Calculated properties

Q: What does r²SCAN+U give for monoclinic Pb2MnPuO6 (No. 12)?
A: The shortest Pu–O distance is 1.91 angstrom, the shortest Mn–O distance is 1.94 angstrom and the shortest Pb–O distance is 2.44 angstrom.

Q: What does r2SCAN meta-GGA give for orthorhombic Ba4GaIr2O10 (No. 36)?
A: The shortest Ga–O distance is 1.83 angstrom, the shortest Ir–O distance is 1.95 angstrom and the shortest Ba–O distance is 2.55 angstrom.

Task: estimate the r²SCAN+rVV10 result for tetragonal La2SbTe3 (No. 129).
Answer: formation energy -1.56 eV per atom

Task: estimate the r²SCAN+rVV10 result for TlCa2BiCl8 (P2/m).
Answer: E above hull 69 meV atom⁻¹, cohesive energy E_c 3.62 eV per atom, D_calc 3.62 g/cm3 and SOC-corrected formation energy -1.913 eV per atom